Simulation summary

Crystal, System, Theory, Remark, Desorption energy of the etch product [eV]
"amorphous-phase HfO₂, θ(F) = 6.7 nm⁻²", "reaction Hf(NH3)2* + 4 F* → Hf vacancy + HfF4(NH3)2(g) at a top Hf atom (originally bonded to 5 F and 1 O), 1.19 nm² supercell", ωB97M-V//r2SCAN+rVV10, "not checked against measurements; a state may be metastable; one patch of a glass that a learned potential made; the surface is metastable, as it has a lower form", 4.57
α-AlF3(11-20), "reaction Al* + 3 F* → Al vacancy + AlF3(g) at a top Al atom (originally bonded to 5 F), 1.39 nm² cell", RPBE//r2SCAN+rVV10, not checked against measurements, 2.24